DFT results

rev-vdW-DF2 gives 3-layer GaS in the AbbA-BaaB-AbbA stacking order (stacking notation starts at the bottom, capitals mark anions) (remark: not checked against measurements; this method probably binds layers somewhat too strongly) an interlayer binding energy per interface of 15.75 meV Å⁻².